Computed values

| crystal | system | method | remark | minimum bond length from adsorbed-species carbon to surface ruthenium [Å] | minimum bond length from adsorbed-species oxygen to surface ruthenium [Å] | C–H bond length in the adsorbate [Å] | C–O bond length in the adsorbate [Å] |
|---|---|---|---|---|---|---|---|
| adsorbed HCO on Ru(0001) bearing 0.6 preadsorbed 4-isopropyltoluene (p-cymene) molecules per nm² | 1.59 nm² cell, cymene: p-cymene | rev-vdW-DF2 | an adsorbed state may be short-lived | 1.98 | 2.15 | 1.11 | 1.28 |